Formula	Space group	Case	Functional	Remark	Average DOS within approximately ±0.4 eV of the Fermi level [states/eV per atom]
Hf6AlSiC4	P-6m2	Si(i)^×, 36-site supercell	PBE	-	0.253
AuCuSn2	P3m1	neutral Cu-on-Sn antisite (site 4 of 6), 36-atom cell	PBE+D3(BJ)	-	0.355
NiCuAl2	P2/m	Si(Al) (next to 6 Al, 2 Cu and 4 Ni), substitution level 1/16	PBE	-	0.375
Ti4InAlC2	P-6m2	Zn substituting for Al, 1 in 4	PBE	-	0.407
WMo3	Cmmm	Ta(Mo) (next to 8 Mo), 16.7% Ta doping	PBE	-	0.524
Mg2MoN2Cl	P-6m2	W(Mo), substitution level 1/4	optB88-vdW	doubtful	0.402
HfZrN2	P-6m2	C(N), 5.56% C doping	vdW-DF-C09	-	0.255
GeSiCSn	R3m	In(Si), substitution level 1/7	rSCAN	-	0.112
Si4GeSn3	Cm	As(Ge), substitution level 1/4	PBE	-	0.134
hP12-WB2	P63/mmc	Al substituting for B (site 3 of 3), 12.5% Al	rSCAN	-	0.388
LaCuGa3	I4mm	Ag substituting for Cu, 1 in 5	r2SCAN+rVV10	-	0.292
WMoCuAl5	P4/mmm	Ni(Cu), substitution level 1/4	PBE	doubtful	0.308